compound	space group	system	functional	remark	ΔE_sub [eV]
alpha-MoB2	P6/mmm	O substituting for B, 1 in 16	optB88-vdW	doubtful: it includes the strain energy of another functional's geometry	0.85